Simulation summary

| compound | symmetry | system | theory | remark | result |
|---|---|---|---|---|---|
| NiPt6W | P4/mmm, tetragonal | neutral interstitial H atom, 32-atom supercell, referenced to the pure elements | PBEsol | - | E_f 0.20 eV |
| In5As2Sb3 | Cm, monoclinic | neutral interstitial H atom, 30-atom simulation cell | BEEF-vdW | - | computed occupied-unoccupied gap 0.000 eV |
| Sc3RuGa3Ge2 | P31m | W substituting for Sc, 1 in 9 | PBEsol | - | energy of substitution 3.34 eV |
| Li2PtBr6 | P-31m | sheet, 1 layer | LDA | - | computed band gap 2.00 eV |
| Sr2AgGa | P4/mmm | (110) surface, 8.1 Å film | PET-OMat-S (machine-learned potential) | - | surface energy per unit area 0.44 J/m^2 |
| Ga4AsP2Bi | P-42m, tetragonal | - | GFN1-xTB (tight binding) | - | G_Hill 23.93 GPa; E_VRH 62.57 GPa; Γ-point frequency of the computational cell's topmost phonon branch 254.3 1/cm; energy relative to the composition-weighted average of Ga4As3Bi and Ga4P3Bi in their P-43m forms -7.414 meV atom⁻¹; νH 0.307; longitudinal acoustic velocity (polycrystalline average) 4.173 km/s |
| PtCuPS2 | Cmc21 | Ni substituting for Pt, 1 in 6 | r2SCAN | - | cell length a 3.659 Å; cell length b 15.68 Å; c-axis length 5.711 Å; average of the 6 shortest interatomic distances from the doping site 2.334 Å; volumetric strain based on volume per atom -1.279 % |
| (100)-oriented BiScS3 surface | P21/m, monoclinic | thickness t = 18.3 Å | HISS+SOC | - | ionization potential 7.60 eV |
| VMo3S4Te4 | Imm2, orthorhombic | neutral Te-on-Mo antisite defect (3-fold site), 24-atom supercell, referenced to the pure elements | HSE06 | doubtful: it includes the strain energy of another functional's geometry | E_f 4.95 eV |
| VHfO4 | C2/m, monoclinic | P incorporated on the O sublattice (site 1 of 4), substitution level 1/24 | vdW-DF2 | - | M_tot per cell 5 μB; maximum site-projected spin moment 0.957 μB |
| WZn2MnO6 | R3, rhombohedral | - | PBEsol | not the ground state | maximum site-projected spin moment 4.032 μB |
| PtPdLa3Ge2 | C2/c, monoclinic | - | HSE06 | - | electronic density of states near the Fermi level (within about 0.4 eV) 0.584 states/eV per atom; energy relative to the composition-weighted average of La3Pd2Ge2 and La3Pt2Ge2 in their Immm forms 3.512 meV atom⁻¹ |